hybrid DFT (HSE06) predicts that an O vacancy with added H near the interface of amorphous Al2O3 on amorphous SiO2 (1.2 Å into the amorphous Al2O3 from interface 1) (remark: one site in one model; a metastable level; the glass itself may hold the carrier; this method missed its lab check) has a thermodynamic charge-state transition energy (+1/0) measured from the valence band top of amorphous Al₂O₃ of 5.03 eV.